DFT results

At the AM05 level, substitutional Pb on the Al site in YAlGeO$_{5}$ (No. 55) (1 in 4) shows a calculated widest gap near the Fermi level of 2.077 eV and a calculated gap between filled and empty levels of 0.000 eV.
At the DFT (PBEsol) level, W substituting for Ti in TiNb2Pt (P42/mmc) (1 in 8) shows a density of states within about 0.4 eV of the Fermi level of 0.914 states/eV per atom.
At the DFT (r2SCAN) level, a neutral Mg-on-Zn antisite (site 2 of 3) in MgZnSe2 (Cm) (24-atom cell, from the pure elements) shows a defect formation energy of -1.3 eV.
According to DFT (PBEsol), In$_{3}$GaP$_{2}$Sb$_{2}$ (No. 160) has a lowest optical phonon at the zone centre (negative if imaginary) of 29.50 cm⁻¹.
According to r2SCAN+rVV10, a (110)-oriented surface of LaYNi$_{2}$Ge$_{4}$ (No. 38) (4.4 Å film) has a density of states within about 0.2 eV of the Fermi level of 0.569 states/eV per atom.
According to BEEF-vdW, CSi$_{3}$ (No. 59) has a volume of 15 Å³ per atom.
According to hybrid DFT (HSE06), substitutional Ga on the Cu site in 2H delafossite CuAlO$_{2}$ (1 in 8) (remark: doubtful) has a calculated widest gap near the Fermi level of 0.658 eV.
At the hybrid DFT (HSE06) level, the (100) surface of RbBaBr3 (Pmmn) (7.3 Å film) shows a calculated band gap of 4.9 eV.
According to rev-vdW-DF2, substitutional Sb on the Te site in ordered GaTe$_{0.5}$Se$_{0.5}$ (No. 186) (under +0.8% of biaxial strain in the (0001) plane, 1 in 8) (remark: doubtful) has a lattice constant c of 16.26 Å.
At the BEEF-vdW level, a (100)-oriented surface of Sc$_{3}$Pd$_{7}$ (No. 12) (14.1 Å film) (remark: doubtful: it includes the strain energy of another functional's geometry) shows a surface energy of 1.4 J/m².
According to DFT (r2SCAN), Mg$_{2}$Co$_{4}$AsP$_{3}$ (No. 38) has a longitudinal speed of sound in a polycrystal of 6.458 km/s, a transverse speed of sound in a polycrystal of 3.350 km/s and an elastic Debye temperature of 473.9 K.
At the DFT (r2SCAN) level, a neutral Zr-site vacancy (4-fold site) in MgZr$_{2}$Rh (No. 99) (32-atom cell) shows a density of states within about 0.4 eV of the Fermi level of 0.716 states/eV per atom.